First-principles data

[SevenNet-l3i5+D3(BJ) (machine-learned potential)] Ca₂TiSnO₆ (space group I4/m) (remark: doubtful: the cell and its end members may not have kept one structure): formation energy referenced to the I4/mcm phases of CaTiO₃ and CaSnO₃ = 3.070 meV atom⁻¹